Calculated properties

DFT-LDA gives Mn1 S8 Ti1 (#89) (remark: without LO-TO splitting) a maximum zone-center phonon frequency (no LO-TO splitting) of 385 cm-1.
PET-MAD-S 1.6 (machine-learned potential) gives Ga3 Rh4 Zr1 (#166) a stiffness matrix element C11 of 230.0 GPa, a stiffness matrix element C12 of 181.0 GPa, a stiffness matrix element C13 of 141.6 GPa, a stiffness matrix element C33 of 267.9 GPa and a stiffness matrix element C44 of 24.70 GPa.
optB88-vdW gives ordered Pd$_{4}$Te$_{0.5}$S$_{0.5}$ (#81) (+1.5% shear strain between [110] and [001]) an electronic DOS in a window of about ±0.2 eV centered on the Fermi energy of 0.486 states/eV per atom.
HSE06 hybrid DFT gives Cs1 Se3 (#2) (+2.4% uniaxial strain along [001]) a theoretical minimum direct band gap of 1.833 eV.
HSE06 hybrid DFT gives Cl6 Mg1 Sn2 (#12) a theoretical minimum direct band gap of 4.266 eV and a hole conductivity effective mass (directional harmonic mean) of 1.937 m0.
r2SCAN meta-GGA gives Li1 Na1 Nb2 Te4 (#164) (on the lattice of NaLiNb2Se4) a theoretical VBM–CBM gap of 0.63 eV.
GLLB-SC predicts that MgCdZn4Se6 (P3m1) (-1.5% uniaxial strain along [1-100]) has a m$_{e}$* of 0.13 m0.
GGA-PBEsol gives Zr4TiO5 (C2/m) a theoretical VBM–CBM gap of 0.00 eV.
HISS gives C$_{2}$H$_{5}$N$_{3}$O$_{3}$ (#9) (at 1 GPa) a theoretical minimum direct band gap of 5.492 eV.
r2SCAN meta-GGA gives ZrNb2Pt (Ama2) (at 6 GPa) an electronic DOS in a window of about ±0.2 eV centered on the Fermi energy of 0.595 states/eV per atom.
HSE12 gives Ta6CrMo5 (Immm) (+1.5% biaxial strain in the (010) plane) a theoretical VBM–CBM gap of 0.00 eV.
GGA-PBEsol gives CdCr2VO6 (R3) (R3 order with 100% unlike pairs) an electronic DOS in a window of about ±0.4 eV centered on the Fermi energy of 0.378 states/eV per atom, a spin polarization P close to the Fermi level of 93.08 % and a largest single-site spin moment (m$_{max}$) of 2.507 μ_B.
r2SCAN meta-GGA predicts that Li2 Na1 Rh3 S6 (#148) has a V/N of 16.5 Å^3/atom.
PET-OMAD-S (machine-learned potential) gives Ca1 Ga4 Mg1 (#191) a stiffness matrix element C44 of 30.39 GPa, a Poisson's ratio from the Hill-averaged bulk and shear moduli of 0.272, a longitudinal acoustic velocity (polycrystalline average) of 4.081 km s⁻¹, a transverse wave speed c$_{T}$ in a polycrystalline solid of 2.284 km s⁻¹ and a θ$_{D}$ from the mean sound velocity of 282.0 K.
HSE06 hybrid DFT gives F2 La2 O1 Se1 (#166) a theoretical minimum direct band gap of 4.045 eV.
RPA@PBEsol predicts that PdNi (Cmcm) (no spin) (remark: doubtful: it includes the strain energy of another functional's geometry) has an energy with respect to the ferromagnetically initialized state of 156.1 meV per Ni atom.
MACE-MPA-0 (machine-learned potential) gives YCoFeGe2 (I-4m2) a V/N of 16.0 Å^3/atom.
Measurements on unstrained Mn1 Pd1 (CuAuI type, P4/mmm) find an ordered moment of 4.4 μB (for Mn, 298 K, neutron diffraction). r2SCAN meta-GGA predicts that Mn1 Pd1 (#123) (+3% biaxial strain in the (001) plane, other dimensions held) (remark: not the ground state) has an electronic DOS in a window of about ±0.2 eV centered on the Fermi energy of 0.486 states/eV per atom, a mean carrier speed at the Fermi energy of 6.282 10⁵ m/s, a spin polarization P close to the Fermi level of -36.03 %, a largest single-site spin moment (m$_{max}$) of 4.194 μ_B, an E(ε) − E(0) of 24.15 meV per atom and an average in-plane stress (σ$_{xx}$ + σ$_{yy}$)/2 (tensile > 0) of 7.346 GPa.
GGA-PBEsol predicts that O1 S1 Y2 Zr6 (#225) has an electronic DOS in a window of about ±0.2 eV centered on the Fermi energy of 0.726 states/eV per atom.
PET-MAD-S 1.6 (machine-learned potential) predicts that Ga2AlB2P5 (R3m) has a ΔE$_{f}$ of -0.32 eV atom⁻¹.
GGA-PBEsol gives Ag1 Pb1 Y1 (#194) a ΔE$_{f}$ of -0.42 eV atom⁻¹.
GGA-PBEsol gives a free-standing 2D crystal of ordered GeSe$_{0.75}$Te$_{0.25}$ a theoretical minimum direct band gap of 0.803 eV.
HSE06 hybrid DFT gives Mo2 Ru5 Ti3 (#123) (remark: doubtful: it includes the strain energy of another functional's geometry) a ΔE$_{f}$ of -0.48 eV atom⁻¹.
TASK predicts that As1 F1 O1 (#9) (+2% biaxial strain in the (100) plane) has a theoretical VBM–CBM gap of 5.61 eV.